When 2H-WS$_2$ (space group P63/mmc) doped with 2.3×10²¹ cm⁻³ fluorine occupying 6.25% of the sulfur sites (bulk layered host, neutral dopants in periodic supercell geometry, lattice held at undoped r2SCAN+rVV10 values, site sym. m, w/o SOC) is calculated with r2SCAN on r2SCAN+rVV10 geometries (remark: not checked against measurements; another form is close in energy, and other methods may prefer it), the energy of the conduction valley at 0.25 of the way from K to H relative to the band edge in the undoped host is 0.169 eV and the change on doping in the energy of the conduction valley at 0.25 of the way from K to H relative to the band edge is -0.003 eV.
When W-site-doped 2H-WS$_2$ (P63/mmc) with an atomic ratio Hf/(W + Hf) of 4.17% (7.7×10²⁰ cm⁻³) (non-SOC calculation, bulk layered phase, ordered array of charge-neutral dopants, undoped lattice constants from r2SCAN+rVV10) is calculated with TASK on r2SCAN+rVV10 geometries (remark: not checked against measurements; its carriers just fill a band of the ordered array, and might be free in a random alloy), the energy of the conduction valley at 0.25 of the way from K to H relative to the band edge in the undoped host is 0.022 eV and the change on doping in the energy of the conduction valley at 0.25 of the way from K to H relative to the band edge is 0.032 eV.
We ran TASK on r2SCAN+rVV10 geometries on S-site-doped 2H-WS$_2$ (P63/mmc) with an atomic ratio Se/(S + Se) of 2.08% (7.7×10²⁰ cm⁻³) (non-SOC calculation, bulk layered phase, ordered array of charge-neutral dopants, undoped lattice constants from r2SCAN+rVV10) (remark: not checked against measurements) and found that its energy of the conduction valley at 0.25 of the way from K to H relative to the band edge in the undoped host is 0.022 eV and its change on doping in the energy of the conduction valley at 0.25 of the way from K to H relative to the band edge is 0.025 eV.